## NbN on nitride planes Al·Al·Al·Al·Al·Al·Al·Al·Ga on GaN at −1.5% strain, In in channel plane 3
LDA results
remark: planes in order from the GaN
sheet electron density: 25.5 10¹²/cm²
average Φ_B: 1.85 eV
min. buckling of a nitride atomic layer: 0.57 Å
depth of the 2DEG: 5.53 Å
energy splitting between quantized subbands: 1.13 eV

## TiN/AlN (9 ML)/GaN at −2.4% strain with In in channel monolayer 3
PBE results
remark: planes in order from the GaN
sheet electron density: 21.6 10¹²/cm²
average Φ_B: 1.94 eV
min. buckling of a nitride atomic layer: 0.61 Å
depth of the 2DEG: 5.97 Å
energy splitting between quantized subbands: 1.17 eV